transition-state theory on HSE06-D3(BJ)//r²SCAN+rVV10 gives tetrakis(dimethylamido)hafnium adsorbed on a full inhibitor layer of butylphosphonic acid (bound by BuPO3H2 + OH* → PC4H10O3* + H2O; 3.4 per nm²) on a-SiO2 with a surface OH coverage of 4.1 per nm² (lateral cell area 1.45 nm², under 10 Pa of gas) (remark: not checked against measurements; one patch of a glass that a learned potential made; the slab has a lower form; with estimated vibrations) a log10 of the equilibrium fractional coverage by the intact molecule, ignoring reactions (250 °C) of -9.2.

transition-state theory on optB88-vdW//r²SCAN+rVV10 gives WF6 adsorbed on a full inhibitor layer of acetylacetone (enol) (bound by Hacac → C5H7O2* + ½ H2; 3.4 per nm²) on bare (100) face of TiN (lateral cell area 1.78 nm², under 10 Pa of gas) (remark: not checked against measurements; each molecule is taken to wait as the bound ion; its electronic state is in doubt; the adsorbed precursor is ionized, so this holds only at about one per cell; with estimated vibrations) a log10 of the equilibrium fractional coverage by the intact molecule, ignoring reactions (400 °C) of -3.2.

transition-state theory on r²SCAN+rVV10 predicts that H2O adsorbed on a full inhibitor layer of bis(dimethylamino)dimethylsilane (bound by SiMe2(NMe2)2 + H* → SiC4H12N* + C2H7N; 1.8 per nm²) on a-Al2O3 with a surface OH coverage of 7.2 per nm² (lateral cell area 1.11 nm², under 10 Pa of gas) (remark: this method missed its lab check on layers' densities and losses; one patch of a glass that a learned potential made; the slab has a lower form) has a log10 of the equilibrium fractional coverage by the intact molecule, ignoring reactions (250 °C) of -4.8.

transition-state theory on rev-vdW-DF2//r²SCAN+rVV10 predicts that (diisopropylamino)silane adsorbed on a full inhibitor layer of aniline (bound by aniline → C6H6N* + ½ H2; 2.0 per nm²), less one molecule per cell, on clean W(110) surface (lateral cell area 1.48 nm², under 10 Pa of gas) (remark: not checked against measurements; with estimated vibrations) has a log10 of the equilibrium fractional coverage by the intact molecule, ignoring reactions (250 °C) of 0.0.

transition-state theory on r²SCAN+rVV10 predicts that MoO2Cl2 adsorbed on a full inhibitor layer of (dimethylamino)trimethylsilane (bound by SiMe3(NMe2) + H* → SiC3H9* + C2H7N; 2.5 per nm²), less one molecule per cell, on amorphous Si2N2O with 1.7 NH2, 3.4 OH and 3.4 NH per nm² (1.18 nm² cell, gas at 10 Pa) (remark: not checked against measurements; one patch of a glass that a learned potential made; the slab has a lower form; with estimated vibrations) has a log10 of the equilibrium fractional coverage by the intact molecule, ignoring reactions (400 °C) of -6.2.

transition-state theory on r²SCAN+rVV10 predicts that HfCl4 adsorbed on a full inhibitor layer of 1,2,4-triazole (bound by triazole → C2H3N3*; 3.8 per nm²) on clean Ru(0001) surface (lateral cell area 1.57 nm², under 10 Pa of gas) (remark: not checked against measurements; with estimated vibrations) has a log10 of the equilibrium fractional coverage by the intact molecule, ignoring reactions (250 °C) of 0.0.

transition-state theory on optB88-vdW//r²SCAN+rVV10 predicts that ethanol adsorbed on a-Ta2O5 with a surface OH coverage of 4.7 per nm² (lateral cell area 1.27 nm², under 10 Pa of gas) (remark: not checked against measurements; one patch of a glass that a learned potential made; the slab has a lower form) has a log10 of the equilibrium fractional coverage by the intact molecule, ignoring reactions (250 °C) of -1.9.

transition-state theory on r²SCAN+rVV10 predicts that (1-ethyl-1,4-cyclohexadiene)(ethylbenzene)ruthenium adsorbed on a-TiO2 with a surface OH coverage of 4.1 per nm² (lateral cell area 1.46 nm², under 10 Pa of gas) (remark: not checked against measurements; crowded by its periodic images; one patch of a glass that a learned potential made) has a log10 of the equilibrium fractional coverage by the intact molecule, ignoring reactions (250 °C) of -1.7.

transition-state theory on optB88-vdW//r²SCAN+rVV10 gives triethylaluminium adsorbed on a full inhibitor layer of (dimethylamino)trimethylsilane (bound by SiMe3(NMe2) → SiC5H14N* + ½ H2; 2.0 per nm²) on bare Mo(110) (1.54 nm² cell, gas at 10 Pa) (remark: not checked against measurements; the inhibitors move aside, over an unknown barrier; with estimated vibrations) a log10 of the equilibrium fractional coverage by the intact molecule, ignoring reactions (250 °C) of -4.8.

transition-state theory on r²SCAN+rVV10 gives RuO4 adsorbed on a full inhibitor layer of pyridine (bound by pyridine → C5H4N* + ½ H2; 4.7 per nm²) on bare Cu(111) (1.48 nm² cell, gas at 10 Pa) (remark: not checked against measurements; the inhibitors move aside, over an unknown barrier; with estimated vibrations) a log10 of the equilibrium fractional coverage by the intact molecule, ignoring reactions (250 °C) of 0.0.

transition-state theory on ωB97M-V//r²SCAN+rVV10 gives HfCl4 adsorbed on a full inhibitor layer of benzenethiol (bound by PhSH + NH2* → C6H5S* + NH3; 3.4 per nm²), less one molecule per cell, on non-crystalline Si3N4 with 4.3 surface NH2 and 4.3 surface NH per square nanometer (lateral cell area 1.16 nm², under 10 Pa of gas) (remark: not checked against measurements; one patch of a glass that a learned potential made; the slab has a lower form; with estimated vibrations) a log10 of the equilibrium fractional coverage by the intact molecule, ignoring reactions (250 °C) of -0.4.

transition-state theory on rev-vdW-DF2//r²SCAN+rVV10 predicts that aniline adsorbed on amine-functionalized monoclinic HfO2(001) bearing 3.8 bridging NH2 and 3.8 bridging OH groups per square nanometer (lateral cell area 1.06 nm², under 10 Pa of gas) (remark: not checked against measurements; the slab has a lower form) has a log10 of the equilibrium fractional coverage by the intact molecule, ignoring reactions (250 °C) of -6.7.

transition-state theory on rev-vdW-DF2//r²SCAN+rVV10 predicts that HfCl4 adsorbed on a full inhibitor layer of acetic acid (bound by AcOH + OH* → C2H3O2* + H2O; 3.4 per nm²) on amorphous WO3 slab with a surface OH density of 4.1 per nm², modeling the native oxide on tungsten (lateral cell area 1.46 nm², under 10 Pa of gas) (remark: not checked against measurements; one patch of a glass that a learned potential made; with estimated vibrations) has a log10 of the equilibrium fractional coverage by the intact molecule, ignoring reactions (250 °C) of -3.7.

transition-state theory on HSE06-D3(BJ)//r²SCAN+rVV10 gives AsH3 adsorbed on clean p(2×2)-reconstructed Si(100) surface with asymmetric dimers (lateral cell area 1.18 nm², under 10 Pa of gas) (remark: not checked against measurements) a log10 of the equilibrium fractional coverage by the intact molecule, ignoring reactions (250 °C) of -0.8.

transition-state theory on r²SCAN+rVV10 gives MoCl5 adsorbed on a full inhibitor layer of acetic acid (bound by AcOH → C2H3O2* + ½ H2; 6.8 per nm²) on bare Co(0001) (1.47 nm² cell, gas at 10 Pa) (remark: not checked against measurements; each molecule is taken to wait as the bound ion; the adsorbed precursor is ionized, so this holds only at about one per cell; with estimated vibrations) a log10 of the equilibrium fractional coverage by the intact molecule, ignoring reactions (400 °C) of -0.6.

transition-state theory on ωB97M-V//r²SCAN+rVV10 predicts that HfCl4 adsorbed on (0001) face of 4H-SiC with a single OH on every outermost silicon (lateral cell area 0.98 nm², under 10 Pa of gas) (remark: not checked against measurements; on the hexagonally stacked one of this polytype's two terraces) has a log10 of the equilibrium fractional coverage by the intact molecule, ignoring reactions (250 °C) of -2.2.